Simulation summary

ordered Nb₂W₀.₅Mo₂.₅ (space group No. 123), point defect V_Mo⁰ (site 1 of 3), supercell of 40 atoms
functional: DFT-r2SCAN
electronic DOS in a window of about ±0.4 eV centered on the Fermi energy: 0.648 states/eV per atom

Sc₄In₂AlN₇ (space group No. 44), point defect V_N⁰ (site 4 of 7), supercell of 28 atoms
functional: DFT-HSE06
calculated maximum gap around the Fermi energy: 1.759 eV
calculated energy gap between occupied and unoccupied states: 0.000 eV

HfPdNiAl (space group P-6m2), neutral Al-on-Pd antisite, 32-atom cell
functional: optB88-vdW
electronic DOS in a window of about ±0.4 eV centered on the Fermi energy: 0.529 states/eV per atom

CoGaSn (space group No. 46)
functional: AM05
remark: doubtful: it includes the strain energy of another functional's geometry
mixing energy relative to CoSn₂ and CoGa₂ in the I4/mcm structure: 56.97 meV atom⁻¹

NaMg2AlS4 (space group I-42m), (100) surface, 9.0 Å film
functional: PET-MAD-S 1.6 (machine-learned potential)
specific surface energy: 0.84 J m⁻²

Cu₈Al₃ (space group No. 12), point defect Pb_Al (next to 1 Al and 11 Cu), doped with 11.1% lead
functional: r²SCAN+SOC
electronic DOS in a window of about ±0.4 eV centered on the Fermi energy: 0.253 states/eV per atom

La2Pt4Zn3Al (space group P-4m2), neutral Zn-on-La antisite, 30-atom cell, from the pure elements
functional: DFT-PBEsol
formation energy E_f: 3.05 eV

SbSeO (space group C2), sheet, 2 layers
functional: HSE06+D3(BJ)
electron affinity (EA): 3.46 eV

TiSn3S8 (space group P3m1)
functional: r²SCAN+D3(BJ)-ATM
calculated maximum gap around the Fermi energy: 0.820 eV
calculated energy gap between occupied and unoccupied states: 0.820 eV

WC-type ZrSe (space group P-6m2), (11-20) surface, 10.6 Å film
functional: DFT-HSE06
WF: 3.31 eV

TaW2Mo3 (space group P4/mmm), neutral W vacancy, 24-atom cell, from the pure elements
functional: r²SCAN+D3(BJ)-ATM
remark: doubtful
formation energy E_f: 4.28 eV

Ru₃ZnSi₂(1 1 0) surface (space group No. 123), film thickness 8.2 Å
functional: DFT-HSE06
WF: 4.77 eV

HgSbTeI(0 1 0) surface (space group No. 8), film thickness 6.4 Å
functional: rVV10
remark: doubtful: it includes the strain energy of another functional's geometry
specific surface energy: 0.49 J m⁻²

TaWS2Se2, Sb substituting for Se (next to 1 Ta and 2 W) in a sheet, 1 in 12
functional: DFT-r2SCAN
energy of substitution: 2.02 eV

Ba4Li3AgCu4As8 (space group I-42m)
functional: DFT-r2SCAN
heat of formation: -0.77 eV/atom

CdHgZnS₃(1 0 0) surface (space group No. 4), film thickness 12.0 Å
functional: DFT-r2SCAN
specific surface energy: 0.34 J m⁻²

Zr₄SiC₂ (space group No. 11), point defect V_Zr⁰ (4-fold site), supercell of 28 atoms
functional: DFT-r2SCAN
electronic DOS in a window of about ±0.4 eV centered on the Fermi energy: 0.494 states/eV per atom

Hf₂TiTe₆ (space group No. 148), isolated sheet, 1L
functional: r²SCAN+D3(BJ)-ATM+SOC
remark: doubtful: the k-mesh, or the interpolation on it, may be too coarse
electronic DOS in a window of about ±0.2 eV centered on the Fermi energy: 0.374 states/eV per atom

ordered Mg₀.₂₅Cd₀.₂₅Zn₀.₅Se(0 1 0) surface (space group No. 8), film thickness 6.2 Å
functional: DFT-HSE06
calculated energy band gap: 2.88 eV

caesium ozonide(1 0 0) surface (space group No. 14), film thickness 11.6 Å
functional: DFT-r2SCAN
calculated smallest direct gap: 0.306 eV

La₂FeAlO₆ (space group No. 87)
functional: PBEsol+DMFT
remark: not the ground state
largest long-lived d-shell local moment in the paramagnetic state: 4.674 Bohr magnetons
maximum short-time (τ = 0) d-shell moment: 4.703 Bohr magnetons

PdNiGe (space group No. 129)
functional: DFT (LDA)
electronic DOS in a window of about ±0.4 eV centered on the Fermi energy: 0.226 states/eV per atom

V₄MoIr₅(1 0 1) surface (space group No. 123), film thickness 10.8 Å
functional: DFT-HSE06
calculated energy band gap: 0.00 eV

Zr5FePt2 (space group Pbam), (100) surface, 3.6 Å film
functional: DFT-HSE06
calculated energy band gap: 0.00 eV

Ti4Mn3Rh (space group Pmmm)
functional: optPBE-vdW
electronic DOS in a window of about ±0.4 eV centered on the Fermi energy: 0.890 states/eV per atom
spin polarization around the Fermi energy: -29.11 %
highest spin magnetic moment among all atomic sites: 0.571 Bohr magnetons

Fe₅Si(0 1 0) surface (space group No. 65), film thickness 5.9 Å
functional: HSEsol
remark: doubtful: it includes the strain energy of another functional's geometry
specific surface energy: 2.88 J m⁻²

BaCa2Mg (space group P4/mmm), (110) surface, 8.3 Å film
functional: DFT-PBEsol
specific surface energy: 0.45 J m⁻²

Ta3Nb4 (space group I4/mmm), (110) surface, 11.6 Å film
functional: SevenNet-l3i5 (machine-learned potential)
specific surface energy: 1.92 J m⁻²

NbIrIn(10-10) surface (space group No. 189), film thickness 20.0 Å
functional: DFT-PBEsol
WF: 4.48 eV

ordered Sc₀.₂₅In₀.₅Al₀.₂₅N (space group No. 166), point defect Oᵢ⁰, supercell of 32 atoms
functional: DFT-HSE06
calculated maximum gap around the Fermi energy: 2.676 eV
calculated energy gap between occupied and unoccupied states: 2.676 eV

alpha-zinc orthosilicate, point defect Ga_Zn (site 2 of 2), 1-in-12 replacement
functional: SevenNet-0 (machine-learned potential)
energy of substitution: 0.12 eV

MgCd₃Zn₂Se₆ (space group No. 8)
functional: DFT-HSE06
heat of formation: -0.88 eV/atom